DFT results

| Formula | Symmetry | System | Theory | Remark | Result |
|---|---|---|---|---|---|
| ScAuAgGa | F-43m | (110) surface, 6.9 Å film | TM | doubtful: the cells may differ in a second way, such as a distortion that only some of them made, so their differences needn't come from the stated change | electronic DOS in a window of about ±0.2 eV centered on the Fermi energy 0.630 states/eV per atom |
| CaMnNiP₂ (calcium manganese nickel phosphide) | I4̄m2 | (100) facet, 5.7 Å film | GGA-PBEsol | - | electronic DOS in a window of about ±0.2 eV centered on the Fermi energy 0.629 states/eV per atom; spin polarization P close to the Fermi level -7.76 %; maximum local spin moment 2.255 μ_B |
| Rb₄Hg₂O (rubidium mercury oxide) | C2/m | - | HISS | - | electronic DOS in a window of about ±0.2 eV centered on the Fermi energy 0.287 states/eV per atom |
| CeO (cerium oxide) | Fm3̄m | (001) facet, 9.8 Å film | GAM | - | electronic DOS in a window of about ±0.2 eV centered on the Fermi energy 5.325 states/eV per atom |